| Formula | Method | Remark | Result |
|---|---|---|---|
| oxygen vacancy in 2:1:3 amorphous In-Ga-Zn oxide (In:Ga:Zn cation ratio) | DD-PBE0 | a learned potential made the glass; not checked against measurements; in r2SCAN it would probably ionise first at most sites; a larger cell would probably lower r2SCAN's barrier at most sites | σ over sites of the lowest single-hop barrier for vacancy migration, charge 0 0.59 eV |
| gaseous CH3OSi(OCH3)(PH2)OCH3 | ωB97X-D3(BJ) | - | magnitude of the dipole moment 1.52 D |